{"compound": "TlBa2LaO5", "space_group": "Cmc21, orthorhombic", "method": "r²SCAN", "formation energy per atom [eV per atom]": -2.50}